DFT results

Formula & Symmetry & Method & Lowest optical phonon at the zone centre (negative if imaginary) [cm⁻¹] \\
\hline
Cu₂Pt₉Fe & P4/mmm & PET-OMat-S (machine-learned potential) & 52.90 \\